With DFT-r2SCAN, we obtain for a Ga atom (bonded to 4 O; 3.83 Å from the defect) at interstitial H (charge -1; as a hydroxyl; nearest metals Ga at 2.4 Å, Zn at 2.5 Å, Zn at 2.6 Å, Zn at 2.6 Å and Ga at 2.7 Å) in a-Ga-Zn-O (cation ratio Ga:Zn = 2:1) (remark: not checked against measurements; a learned potential made the glass; metals trap two of the electrons; includes a lasting rearrangement of the glass; without the cell's charged background, about 0.2 eV higher per unit of positive charge; with the core hole its sign may differ) an initial-state Ga 1s binding-energy shift (relative to its element's mean in the defect-free film) of 0.11 eV and an initial-state Ga 1s binding-energy shift (relative to the same atom without the defect) of 0.15 eV. With DFT-r2SCAN, we obtain for a Ga atom (bonded to 4 O; 3.13 Å from the defect) at interstitial H (charge -1; as a hydroxyl; nearest metals Ga at 2.6 Å, Ga at 2.7 Å, Ga at 2.8 Å, Ga at 2.9 Å and Ga at 3.0 Å) in a-In-Ga-O (cation ratio In:Ga = 1:5) (remark: not checked against measurements; a learned potential made the glass; metals trap two of the electrons, and in HSE06 such forms are almost never as stable as charge +1; includes a lasting rearrangement of the glass; without the cell's charged background, about 0.2 eV higher per unit of positive charge; with the core hole its sign may differ) an initial-state Ga 1s binding-energy shift (relative to its element's mean in the defect-free film) of 0.41 eV and an initial-state Ga 1s binding-energy shift (relative to the same atom without the defect) of 0.27 eV.